Calculations on B2 MgAu (Pm-3m) (-1.6% uniaxial strain along [001]) with PET-OMat-S (machine-learned potential) yield a strain energy E_s of 0.758 meV/atom and a longitudinal stress in uniaxial tension (+) or compression (−) of -0.857 GPa.